| crystal | case | theory | remark | result |
|---|---|---|---|---|
| O vacancy near the interface of m-HfO2(001) on a-SiO2 | 2.2 Å into the amorphous SiO2 from interface 1, total charge 0, reaction: Si-Si + H2 → Si-H + H-Si | r²SCAN+rVV10 | one path at one site in one model; an end point may not be fully relaxed; may include a change elsewhere in the stack; not checked against measurements | EIS relative to neutral site + H2(g) -0.10 eV |
| O vacancy in the near-interface region of SiO2 on polar-face 4H-SiC | 5.2 Å into the amorphous SiO2 from interface 1, the Si face, (0001), of 4H-SiC against SiO2, total charge 0, reaction: Si-Si + H2 → Si-H + H-Si | HISS | one path at one site in one model; not checked against measurements | EIS relative to neutral site + H2(g) 0.09 eV; TS energy referenced to the separated reactants, neutral site and gas-phase H2 2.17 eV; energy of the reaction-path end point relative to the neutral site and H2 at infinite separation -1.53 eV |
| regular Hf–O bond near the interface between amorphous InGaZn4O7 and amorphous HfO2 on top of it | 0.9 Å into the amorphous HfO2 from interface 1, total charge 0, reaction: Hf-O + H2 → Hf-H + H-O | HSE06 hybrid DFT | one path at one site in one model; the reactants have a lower arrangement; not checked against measurements | EIS relative to neutral site + H2(g) 1.15 eV |
| near-interface V_S, amorphous HfO2 on 1L WS2 | 1.5 Å into the monolayer WS2 from interface 1, total charge 0, reaction: the S vacancy + H2 → 2 H on its cations | RPBE | one path at one site in one model; not checked against measurements | EIS relative to neutral site + H2(g) 0.60 eV; TS energy referenced to the separated reactants, neutral site and gas-phase H2 1.20 eV; energy of the reaction-path end point relative to the neutral site and H2 at infinite separation 0.14 eV |
| oxygen vacancy (V_O) close to the interface between amorphous Al2O3 and amorphous In3GaZn2O8 | 1.7 Å into the amorphous In3GaZn2O8 from interface 2, total charge 0, reaction: the O vacancy + H2 → 2 H on its cations | RPBE | one path at one site in one model; an end point may not be fully relaxed; not checked against measurements | EIS relative to neutral site + H2(g) 0.92 eV; TS energy referenced to the separated reactants, neutral site and gas-phase H2 2.31 eV; energy of the reaction-path end point relative to the neutral site and H2 at infinite separation 1.28 eV |
| an O vacancy near the interface of orthorhombic Hf0.5Zr0.5O2(100) on amorphous SiO2 | 5.0 Å into the amorphous SiO2 from interface 1, total charge 0, reaction: Si-Si + H2 → Si-H + H-Si | r2SCAN meta-GGA | one path at one site in one model; may include a change elsewhere in the stack; not checked against measurements | EIS relative to neutral site + H2(g) -0.01 eV; TS energy referenced to the separated reactants, neutral site and gas-phase H2 1.98 eV; energy of the reaction-path end point relative to the neutral site and H2 at infinite separation -0.86 eV |
| O vacancy close to the o-Hf0.5Zr0.5O2(100)/a-Al2O3 heterointerface | 0.0 Å into the amorphous Al2O3 from interface 1, total charge 0, reaction: among the atoms of the O vacancy + H2, a step that breaks Al-H and Al-H and forms Zr-H and Hf-H | r2SCAN meta-GGA | one path at one site in one model; not checked against measurements | EIS relative to neutral site + H2(g) -1.26 eV |
| vacant O site near the interface of SiO2 on the (001) surface of Si0.75Ge0.25 strained to Si | 0.9 Å into the Si0.75Ge0.25 from interface 1, total charge 0, reaction: Si-Si + H2 → Si-H + H-Si | HSE06 hybrid DFT | one path at one site in one model; the reactants have a lower arrangement; not checked against measurements | EIS relative to neutral site + H2(g) 0.18 eV |
| regular Zn–O bond near the interface between amorphous InGaZnO4 and amorphous SiO2 on top of it | 0.6 Å into the amorphous SiO2 from interface 1, total charge 0, reaction: Zn-O + H2 → Zn-H + H-O | HSE06 hybrid DFT | one path at one site in one model; the bonds that change differ from those named; not checked against measurements | EIS relative to neutral site + H2(g) 0.00 eV; TS energy referenced to the separated reactants, neutral site and gas-phase H2 2.44 eV; energy of the reaction-path end point relative to the neutral site and H2 at infinite separation 2.07 eV |
| regular Si-Si bond near the nitrogen-incorporated SiO2/Si(001) interface | 1.2 Å into the Si from interface 1, total charge 0, reaction: Si-Si + H2 → Si-H + H-Si | r2SCAN meta-GGA | one path at one site in one model; not checked against measurements | EIS relative to neutral site + H2(g) 0.03 eV; TS energy referenced to the separated reactants, neutral site and gas-phase H2 2.19 eV; energy of the reaction-path end point relative to the neutral site and H2 at infinite separation 1.02 eV |
| oxygen vacancy (V_O) close to the interface between amorphous Al2O3 and amorphous InGaZnO4 | 5.1 Å into the amorphous Al2O3 from interface 2, total charge 0, reaction: the O vacancy + H2 → 2 H on its cations | HSE06 hybrid DFT | one path at one site in one model; not checked against measurements | EIS relative to neutral site + H2(g) 0.86 eV; TS energy referenced to the separated reactants, neutral site and gas-phase H2 1.52 eV; energy of the reaction-path end point relative to the neutral site and H2 at infinite separation -0.22 eV |
| a regular Si-N bond near the interface of Si2N2O on Si(001) | 2.2 Å into the amorphous Si2N2O from interface 1, total charge 0, reaction: Si-N + H2 → Si-H + H-N | RPBE | one path at one site in one model; not checked against measurements | EIS relative to neutral site + H2(g) 1.05 eV; TS energy referenced to the separated reactants, neutral site and gas-phase H2 1.95 eV; energy of the reaction-path end point relative to the neutral site and H2 at infinite separation 0.46 eV |
| regular Al–O bond near the interface between amorphous InGa3Zn2O8 and amorphous Al2O3 on top of it | 1.9 Å into the amorphous Al2O3 from interface 1, total charge 0, reaction: Al-O + H2 → Al-H + H-O | HSE06 hybrid DFT | one path at one site in one model; not checked against measurements | EIS relative to neutral site + H2(g) 1.71 eV; TS energy referenced to the separated reactants, neutral site and gas-phase H2 2.55 eV; energy of the reaction-path end point relative to the neutral site and H2 at infinite separation 2.43 eV |
| oxygen vacancy (V_O) close to the interface between amorphous Al2O3 and amorphous InGaZn4O7 | 0.2 Å into the amorphous Al2O3 from interface 1, total charge 0, reaction: the O vacancy + H2 → 2 H on its cations | HSE06 hybrid DFT | one path at one site in one model; not checked against measurements | EIS relative to neutral site + H2(g) 0.90 eV; TS energy referenced to the separated reactants, neutral site and gas-phase H2 1.52 eV; energy of the reaction-path end point relative to the neutral site and H2 at infinite separation 0.06 eV |
| regular Hf–O bond near the interface between amorphous In2O3 and amorphous HfO2 on top of it | 2.0 Å into the amorphous HfO2 from interface 1, total charge 0, reaction: Hf-O + H2 → Hf-H + H-O | HSE06 hybrid DFT | one path at one site in one model; may include a change elsewhere in the stack; not checked against measurements | EIS relative to neutral site + H2(g) 0.71 eV; TS energy referenced to the separated reactants, neutral site and gas-phase H2 1.57 eV; energy of the reaction-path end point relative to the neutral site and H2 at infinite separation 1.00 eV |
| oxygen vacancy (V_O) close to the interface between amorphous ZrO2 and amorphous SiO2 | 0.3 Å into the amorphous ZrO2 from interface 1, total charge 0, reaction: the O vacancy + H2 → 2 H on its cations | HSE06 hybrid DFT | one path at one site in one model; the H2 is bound to the site; the reactants have a lower arrangement; not checked against measurements | EIS relative to neutral site + H2(g) 0.55 eV |
| regular Al–O bond near the a-Al2O3/bixbyite In2O3(001) interface | 2.8 Å into the amorphous Al2O3 from interface 1, total charge 0, reaction: Al-O + H2 → Al-H + H-O | HSE06 hybrid DFT | one path at one site in one model; the bonds that change differ from those named; not checked against measurements | EIS relative to neutral site + H2(g) 1.15 eV; TS energy referenced to the separated reactants, neutral site and gas-phase H2 2.02 eV; energy of the reaction-path end point relative to the neutral site and H2 at infinite separation 1.31 eV |
| oxygen vacancy (V_O) close to the interface between amorphous HfO2 and amorphous In3GaZn2O8 | 2.9 Å into the amorphous In3GaZn2O8 from interface 1, total charge 0, reaction: the O vacancy + H2 → 2 H on its cations | HSE06 hybrid DFT | one path at one site in one model; the reactants have a lower arrangement; not checked against measurements | EIS relative to neutral site + H2(g) 1.03 eV |
| regular Hf-O bond near the interface of amorphous HfO2 on monolayer MoS2 | 2.1 Å into the amorphous HfO2 from interface 1, total charge 0, reaction: Hf-O + H2 → Hf-H + H-O | r²SCAN+rVV10 | one path at one site in one model; not checked against measurements | EIS relative to neutral site + H2(g) 0.38 eV; TS energy referenced to the separated reactants, neutral site and gas-phase H2 0.98 eV; energy of the reaction-path end point relative to the neutral site and H2 at infinite separation 0.82 eV |
| an O vacancy near the interface of HfO2/SiO2 on Si(001) | 4.5 Å into the amorphous HfO2 from interface 2, the first interface of SiO2 with HfO2, total charge 0, reaction: the O vacancy + H2 → 2 H on its cations | r2SCAN meta-GGA | one path at one site in one model; not checked against measurements | EIS relative to neutral site + H2(g) 0.11 eV; TS energy referenced to the separated reactants, neutral site and gas-phase H2 0.39 eV; energy of the reaction-path end point relative to the neutral site and H2 at infinite separation -1.54 eV |
| an O vacancy near the interface of amorphous HfO2 on amorphous InGa3Zn2O8 | 1.0 Å into the amorphous HfO2 from interface 1, total charge 0, reaction: the O vacancy + H2 → 2 H on its cations | r2SCAN meta-GGA | one path at one site in one model; the H2 is bound to the site; the reactants have a lower arrangement; not checked against measurements | EIS relative to neutral site + H2(g) 0.01 eV |
| ordinary near-interface As–As bond in Al2O3/In0.5Ga0.5As(001) (As-terminated substrate) | 1.2 Å into the In0.5Ga0.5As from interface 2, the lower As-terminated (001) face of In0.5Ga0.5As against Al2O3, total charge 0, reaction: As-As + H2 → As-H + H-As | HSE06 hybrid DFT | one path at one site in one model; not checked against measurements | EIS relative to neutral site + H2(g) 0.13 eV; energy of the reaction-path end point relative to the neutral site and H2 at infinite separation 0.05 eV |
| a regular B-N bond near the interface of h-BN on monolayer WSe2 | 1.9 Å into the h-BN from interface 1, total charge 0, reaction: among the atoms of B-N + H2, a step that breaks H-H and forms B-H and N-H | RPBE | one path at one site in one model; may include a change elsewhere in the stack; not checked against measurements | EIS relative to neutral site + H2(g) 1.64 eV; energy of the reaction-path end point relative to the neutral site and H2 at infinite separation 2.91 eV |
| regular Ga-O bond near the interface of Al2O3 on Ga-terminated GaAs(001) | 0.6 Å into the amorphous Al2O3 from interface 1, the upper cation-terminated (001) face of GaAs against Al2O3, total charge 0, reaction: Ga-O + H2 → Ga-H + H-O | r2SCAN meta-GGA | one path at one site in one model; not checked against measurements | EIS relative to neutral site + H2(g) 0.60 eV; TS energy referenced to the separated reactants, neutral site and gas-phase H2 1.52 eV; energy of the reaction-path end point relative to the neutral site and H2 at infinite separation 1.10 eV |
| vacant O site near the interface of SiO2 on both polar faces of GaN | 0.7 Å into the amorphous SiO2 from interface 1, the Ga face, (0001), of GaN against SiO2, total charge 0, reaction: the O vacancy + H2 → 2 H on its cations | r²SCAN+rVV10 | one path at one site in one model; not checked against measurements | EIS relative to neutral site + H2(g) -0.14 eV; TS energy referenced to the separated reactants, neutral site and gas-phase H2 0.21 eV; energy of the reaction-path end point relative to the neutral site and H2 at infinite separation -1.46 eV |
| an S vacancy near the interface of h-BN on monolayer MoS2 | 1.5 Å into the monolayer MoS2 from interface 1, total charge 0, reaction: the S vacancy + H2 → 2 H on its cations | RPBE | one path at one site in one model; may include a change elsewhere in the stack; not checked against measurements | EIS relative to neutral site + H2(g) 0.78 eV; TS energy referenced to the separated reactants, neutral site and gas-phase H2 1.10 eV; energy of the reaction-path end point relative to the neutral site and H2 at infinite separation 0.20 eV |
| oxygen vacancy near the interface of germanium (001) with GeO2 | 0.6 Å into the amorphous GeO2 from interface 1, total charge 0, reaction: Ge-Ge + H2 → Ge-H + H-Ge | HSE06 hybrid DFT | one path at one site in one model; the bonds that change differ from those named; may include a change elsewhere in the stack; not checked against measurements | EIS relative to neutral site + H2(g) 0.26 eV; TS energy referenced to the separated reactants, neutral site and gas-phase H2 1.33 eV; energy of the reaction-path end point relative to the neutral site and H2 at infinite separation -0.54 eV |
| O vacancy near the interface of SiO2 on relaxed Si0.25Ge0.75(001) | 0.1 Å into the Si0.25Ge0.75 from interface 1, total charge 0, reaction: Si-Si + H2 → Si-H + H-Si | r²SCAN+rVV10 | one path at one site in one model; the reactants have a lower arrangement; not checked against measurements | EIS relative to neutral site + H2(g) 0.62 eV |
| a regular Si-O bond near the interface of Si4O5N2 on Si(001) | 0.7 Å into the Si from interface 1, total charge 0, reaction: Si-O + H2 → Si-H + H-O | RPBE | one path at one site in one model; not checked against measurements | EIS relative to neutral site + H2(g) 0.90 eV; TS energy referenced to the separated reactants, neutral site and gas-phase H2 1.98 eV; energy of the reaction-path end point relative to the neutral site and H2 at infinite separation 0.91 eV |
| oxygen vacancy (V_O) close to the interface between amorphous ZrO2 and amorphous Al2O3 | 0.1 Å into the amorphous Al2O3 from interface 1, total charge 0, reaction: the O vacancy + H2 → 2 H on its cations | HSE06 hybrid DFT | one path at one site in one model; the start was held apart, and is no minimum; the H2 is bound to the site; not checked against measurements | EIS relative to neutral site + H2(g) 0.77 eV |